DFT results

compound & symmetry & case & functional & remark & result \\
\hline
the gas-phase dissociation BH2(CF3) → BH2 + CF3 & - & - & PBE0-D3(BJ)//ωB97X-D3(BJ) & not checked against measurements & bond cleavage energy at 0 K 4.22 eV \\
polar orthorhombic ZrO$_2$ (space group 29) with cation-site La at 6.25% and compensating O vacancies on 1.56% of the O sublattice & - & mechanically free, single Zr$_{30}$La$_2$O$_{63}$ SQS, monodomain, long axis as 1, polarization as 3, sign of P taken from the fluorite reference & DFT (PBEsol) & not checked against measurements & elastic tensor component C$_{11}$ 331 GPa; elastic tensor component C$_{22}$ 344 GPa; elastic tensor component C$_{33}$ 342 GPa; elastic tensor component C$_{23}$ 120 GPa; elastic tensor component C$_{13}$ 108 GPa; elastic tensor component C$_{12}$ 133 GPa \\
low quartz (silicon dioxide) & - & nitrogen at the oxygen position complexed with the fluorine interstitial, charge +1, spin 1/2, about C1 symmetry, nucleus: O with 2 Si at 1.58 to 1.64 Å, 2.63 Å from the atom with the most spin & HSE06 hybrid DFT & - & a$_{iso}$(¹⁷O) -4.87 MHz; A$_{dip}$(¹⁷O) (A∥ = A$_{iso}$ + 2A_dip) -3.89 MHz; ¹⁷O quadrupolar coupling constant C$_Q$ -4.87 MHz; electric field gradient asymmetry parameter 0.29; spin density integrated over the atom's Voronoi cell 0.020 electrons; site-projected net spin of s character (PAW sphere) 0.001 electrons \\
cobalt aluminide & Pm$\bar{3}$m & chlorine interstitial, P_Cl$_2$ = 1 bar, solid solution only, compounds not considered & RPBE on rescaled r2SCAN geometries & not checked against measurements; run without spin, though r2SCAN would give the crystal moments; the small cell strains the interstitial, raising its energy & log10 of the chlorine solubility (atoms per host atom) at 100 °C -99.9; log10 of the chlorine solubility (atoms per host atom) at 400 °C -57.3; log10 of the chlorine solubility (atoms per host atom) at 800 °C -37.5 \\